| Formula | Symmetry | System | Theory | Remark | Result |
|---|---|---|---|---|---|
| lateral Pd diffusion within the coincidence-lattice interface of Rh(111) on Ti-terminated TiN(111) | - | 16:13 coincidence cell, rotation angle 13.9°, TiN strained by -0.4% and -0.4% | RPBE | the same calculation in r2SCAN missed its lab check; an idealized interface; metastable, as the host can rebuild around the defect | energy of the pair of substitutional Pd and a vacancy on Rh sites above the most stable state of Pd there 1.28 eV |
| hydroxylated monoclinic HfO2 (-111) facet with 2.3 terminal OH and 2.3 μ-OH groups per nm² | - | Br atom (in Br3Si; bonded to Si) of reacted SiBr4 (split into Br3Si (on Hf and O) and Br (on Hf)), 0.76 nm⁻² coverage | HSE06 ΔSCF on r2SCAN+rVV10 geometries | its lab check passed, but had no case like this; other products may be lower | core-level Br 3d5/2 binding energy (from the vacuum level of the adsorbate-free surface, calibrated to one measured line) 73.90 eV |
| amorphous Al2O3 film on a β-Ga2O3(-201) substrate | - | O atom (bonded to 1 H at 1.03 Å and 3 Ga at 1.92 to 2.17 Å; bonded to the added H; 5.6 Å into the β-Ga2O3 from the interface) at an O vacancy with added 2 H (charge +4; 2.5 Å into the β-Ga2O3 from the interface) in a stack | PBEsol ΔSCF on HSE06 geometries | atoms' shifts narrowly missed their lab check; one small model of the interface; the glass has partly ordered; includes a wider rearrangement of the stack; atoms move off their sites; the passivant doesn't stay bonded at the defect | core-level O 1s binding-energy shift (relative to the mean line inside the β-Ga2O3 without the defect) 2.63 eV; initial-state part of the O 1s shift (relative to the mean line inside the β-Ga2O3 without the defect) 2.20 eV; final-state (screening) part of the O 1s shift (relative to the mean line inside the β-Ga2O3 without the defect) 0.43 eV |
| HfC | Fm-3m | Au substituting for Hf (AuHf), chemical potentials bounded by the elemental phases or spontaneous vacancy formation, competing compounds not considered | PBEsol on r2SCAN geometries | not checked against measurements | solution energy (Hf-rich, Au from bulk Au) 6.33 eV; solution energy (C-rich, Au from bulk Au) 5.11 eV |
| gaseous SiCpMe | - | name: (cyclopentadienyl)(methyl)silicon | binary-encounter-Bethe (BEB) theory on G0W0 levels//ωB97X-D3(BJ) | not checked against measurements | electron energy at the peak of the ionization cross section 66 eV |
| amorphous HfO2 on an amorphous InGaZn4O7 substrate | - | O atom (bonded to 1 Zn at 1.97 Å and 2 Hf at 2.00 to 2.18 Å; 3.5 Å from the defect's centre; 1.2 Å into the amorphous HfO2 from the interface) at an O vacancy (charge 0; 2.0 Å into the amorphous InGaZn4O7 from the interface) in a stack | r2SCAN ΔSCF on HSE06 geometries | atoms' shifts narrowly missed their lab check; one small model of the interface; includes a wider rearrangement of the stack; atoms move off their sites | core-level O 1s binding-energy shift (relative to the mean line inside the amorphous HfO2 without the defect) 0.07 eV |
| zinc-blende BN | - | La substituting for B (LaB), net charge +2 per defect, number density 1 x 10^20/cm^3, scattering by free charge carriers excluded | PBEsol (partly with r2SCAN force constants) + T-matrix and Boltzmann transport | the same calculation in r2SCAN missed its lab check on dopants that give free carriers; from a small supercell, whose images affect the defect strongly | lattice thermal conductivity at 300 K (with only the defect's mass change) 330 W/(m K) |
| Si0.5Ge0.5(100)-(2×1):Cl surface (one Cl on each dimer atom) with 6.5 O per nm² then adsorbed | - | removal of one surface atom as SiCl2(g), 1.23 nm² surface cell | HSE06//r2SCAN+rVV10 | not checked against measurements; a rebuilt layer, which a real surface needn't reach; an upper bound; one random arrangement of the alloy | removal energy (at the easiest site found, with any ligands taken from the surface) 3.00 eV |
| TiAlN2 | I41/amd | S at an interstitial site (S_i), non-ground-state site, S occupying an N site and displacing that N, CN 3 Al / 3 Ti / 3 N, host N off lattice sites, d = 0.07 Å to nearest ideal N site | PBEsol on rescaled r2SCAN geometries | not checked against measurements; the small cell strains the interstitial, raising its energy | relative energy (above r2SCAN's most stable site, which has S next to 3 Al and 3 Ti and 2 N, host N displaced off the lattice sites; without zero-point energy) 0.08 eV |
| aqueous-phase reaction in which peroxyacetic acid oxidizes the Ge-Ge bond of the germanium model cluster Ge(OH)2F-GeH3 | - | 1 M etchant, +3 explicit H2O, multi-step oxidation | ωB97M-V/C-PCM//B3LYP-D4 | this method missed its lab check; probably too high, as this functional overestimates saddles with a long O-O bond | Gibbs energy of the third transition state relative to the separated reactants (Ge-O forms, Ge-Ge breaks and O-O breaks, 25 °C) 100.8 kJ/mol |
| GaAlAs2 (P-4m2) with Cd on 6.25% of the Ga sites (6.8×10²⁰ cm⁻³) | - | ordered alloy, periodic array of neutral dopants, at the undoped r2SCAN lattice, no spin-orbit coupling | DFT-r2SCAN | the same calculation in HSE06 missed its lab check | calculated change in the band gap on doping (between the host-like band edges) -0.035 eV |
| a-InGaZnO (In:Ga:Zn = 2:1:3) | - | O atom (bonded to 1 In, 1 Ga and 1 Zn; 3.10 Å from the defect) at an O vacancy holding one H (charge -1; as H on metal; the missing O was bonded to 1 In, 1 Ga and 1 Zn; nearest metals Zn at 1.7 Å, Ga at 1.7 Å, In at 2.3 Å, In at 2.8 Å and Zn at 3.2 Å) | HSE06 on r2SCAN geometries | such values missed their lab check; a learned potential made the glass; it may ionize in a larger cell; metals trap two of the electrons, and in HSE06 such forms are almost never as stable as charge +1; the sign means little, as η is near 1 | quadrupole coupling C_Q of ¹⁷O 5.83 MHz |
| clean (100) surface of TiN | - | one impact of a neutral 25 eV Kr atom, incident along the normal, aimed at a point 0.1 Å from the highest Ti atom, on a line that passes 0.10 Å from Ti 0.2 Å below the top and 0.10 Å from N 2.2 Å below the top, slab at 0 K, at the moment of the greatest force on the projectile | DFT-r2SCAN | not checked against measurements; one trajectory, not a mean | potential energy (relative to the slab at rest and the projectile far away) 11.93 eV |
| a-InGaZnO (In:Ga:Zn = 10:1:1) | - | O atom (bonded to 2 In and 1 Ga; 2.84 Å from the defect) at an O vacancy holding two H (charge +2; as one H on metal and a hydroxyl; the missing O was bonded to 2 Ga and 1 Zn; nearest metals Ga at 1.8 Å, Zn at 1.9 Å, Ga at 2.8 Å, Ga at 3.2 Å and In at 3.5 Å) | LAK on r2SCAN geometries | such values missed their lab check; a learned potential made the glass | quadrupole coupling C_Q of ¹⁷O 4.59 MHz |
| clean Ta-terminated θ-TaN(0001) | - | ordered monolayer of the phosphonic acid C8H19O3P (R-PO(OH)2 → RPO3H* + ½ H2, R = octyl), coverage 4.48 molecules nm⁻², 1 per surface cell | rev-vdW-DF2 | not checked against measurements; the uncoated surface has a lower, rebuilt form | reaction energy per molecule (from the uncoated surface and the gas, negative if favourable) -3.69 eV; reaction energy per area (from the uncoated surface and the gas, negative if favourable) -16.5 eV/nm² |
| Si3Ge (P-4m2) with Mg on 2.08% of the Si sites (7.5×10²⁰ cm⁻³) | - | ordered alloy, periodic array of neutral dopants, site beside 2 Si and 2 Ge, at the undoped r2SCAN lattice, site symmetry mm2, no spin-orbit coupling | LAK on r2SCAN geometries | not checked against measurements; its carriers are neither clearly free nor bound | energy of the conduction valley at 0.33 of the way from Γ to Z relative to the band edge (undoped host) 0.156 eV; change on doping in the energy of the conduction valley at 0.33 of the way from Γ to Z relative to the band edge 0.015 eV |
| reaction AlH(CH3)2* → Al(CH3)2* + H* on Al-terminated γ-TiAl(110) precovered with 7.3 I per nm² | - | surface cell area 1.37 nm² | r2SCAN+rVV10//rev-vdW-DF2 | the same calculation in rev-vdW-DF2 missed its lab check on clean surfaces' barriers; the layer has a lower arrangement that the search missed; the surface itself rearranges; counts from the reactant's rearranged layer; the search may have missed a lower arrangement of the layer; may include a further rebuilding of the surface; the barrier may be too low, as DFT didn't follow the whole path; any barrier to entering the layer is left out; the slab's lower magnetic state isn't used | energy of the transition state relative to the gas-phase reactant -0.81 eV |
| oxygen vacancy in amorphous mixed In–Zn oxide, metal ratio In:Zn = 1:5 | - | sample #3, 150 atoms | HSE06 (relaxed in HSE06) + transition-state theory with r2SCAN prefactors | a learned potential made the glass; not checked against measurements; corrected for the glass's own relaxation; a lower path may be missing | log10 of the diffusivity's Arrhenius prefactor in cm²/s (charge +2, 100 to 400 °C) -1.3 |
| Pt on Si's site with added H near the interface of SiO2 on Si0.75Ge0.25(001) strained to Si | - | located in Si0.75Ge0.25, interface 1 at a distance of 3.4 Å | DFT-r2SCAN | one site in one model; not checked against measurements | binding energy (positive if bound) relative to a free H atom (charge +1 before and after) 2.46 eV; binding energy (positive if bound) relative to a free H atom (charge 0 before and after) 2.31 eV; binding energy (positive if bound) relative to a free H atom (charge -1 before and after) 2.61 eV; binding energy (positive if bound) relative to a free H atom (charge -2 before and after) 2.53 eV; binding energy (positive if bound) relative to a free H atom (Fermi level at the VBM of Si0.75Ge0.25) 2.31 eV; binding energy (positive if bound) relative to a free H atom (Fermi level at mid-gap of Si0.75Ge0.25) 2.52 eV |
| splitting of adsorbed SiBrN(CH3)2 into adsorbed SiN(CH3)2 and one bromine adatom on the silicon-terminated (210) face of HfSi (axis lengths b < c < a) | - | - | r2SCAN+rVV10//rev-vdW-DF2 | not checked against measurements | reaction energy (each species adsorbed separately) -0.28 eV |
| RuSi | Pm-3m | under (123)[-1-11] shear, all other stress components relaxed | DFT-r2SCAN | past the first instability in r2SCAN | lowest phonon frequency (over a small supercell's wavevectors without the translations, negative if imaginary, at 17.5% shear strain) -2.20 THz |
| a-InGaZnO (In:Ga:Zn = 4:1:1) | - | O atom (bonded to 4 In; 3.27 Å from the defect) at interstitial H (charge -1; as H on metal; nearest metals In at 1.8 Å, In at 2.1 Å, Zn at 3.0 Å, In at 3.1 Å and In at 3.4 Å) | LAK on r2SCAN geometries | such values missed their lab check; a learned potential made the glass; usually not the lowest form at this charge | quadrupole coupling C_Q of ¹⁷O 2.29 MHz |
| O vacancy with added H near the amorphous HfO2/amorphous InGaZnO4 interface | - | at a depth of 0.8 Å in amorphous InGaZnO4 from interface 1 | DFT-HSE06 | one site in one model; a metastable level; the glass itself may hold the carrier; the passivant doesn't stay bonded at the defect; includes a wider rearrangement of the stack; this method missed its lab check | transition level above valence band of amorphous InGaZnO4 (+2/+1) 1.66 eV |
| Si vacancy near the nitrided SiO2/4H-SiC interfaces on both polar faces | - | Si-face 4H-SiC(0001)/nitrided SiO2 interface 1, 3.2 Å on the 4H-SiC side | DFT-HSE06 | one site in one model; the defect moves or rebonds away from this site; its rebonding leaves an atom further out short of a bond; this method missed its lab check | transition level above valence band of 4H-SiC (+2/+1) 1.01 eV; transition level above valence band of 4H-SiC (+1/-1) 2.01 eV |